DFT results

Q: What does r2SCAN+rVV10//rev-vdW-DF2 give for the decomposition of chemisorbed or physisorbed CH3N(CH)CH3 to surface-bound CH3N(C)CH3 and H on Al/Ni-terminated NiAl(110) (remark: not checked against measurements)?
A: The reaction energy (each species adsorbed separately) is -0.13 eV.